According to GGA-PBEsol, the polar Pca2₁ phase of Hf0.5Zr0.5O2 with 12.5 cat.% Gd and F on 6.25% of anion sites (unstressed, disorder represented by a single Hf14Zr14Gd4O60F4 quasirandom cell) (remark: not checked against measurements) has a mean optical permittivity of 5.09.
At the GGA-PBEsol level, tetragonal (P42/nmc) HfO2 with Ca on 3.12% of the cation sites and Mo on 3.12% of the cation sites (stress-free, one quasi-random Hf30CaMoO64 cell) (remark: not checked against measurements; the tetragonal cell is distorted, and is tetragonal only on average) shows a mean optical permittivity of 5.20.
According to HSE06, monoclinic P21/c ZrO2 co-doped with Ge (6.25%) and Ti (6.25%) on the cation sublattice (unstressed, disorder represented by a single Zr28Ge2Ti2O64 quasirandom cell) (remark: not checked against measurements) has a mean optical permittivity of 4.56.
At the GGA-PBEsol level, Tm-doped tetragonal (P42/nmc) HfO2 with Tm on 6.25% of cation sites and compensating vacancies on 1.56% of O sites (unstressed, disorder represented by a single Hf30Tm2O63 quasirandom cell) (remark: not checked against measurements) shows a mean optical permittivity of 5.13.